First-principles data

polar Pca2₁ phase of ZrO2 with 12.5 cat.% Gd and compensating vacancies on 3.12% of O sites, on a (001) polar-phase template at 0% epitaxial strain, in its own energetically favored orientation, one Zr28Gd4O62 quasirandom configuration; r²SCAN+rVV10; Q_Bader(Gd), mean 2.21 e; Q_Bader(Zr), mean 2.68 e; Q_Bader(O), mean -1.35 e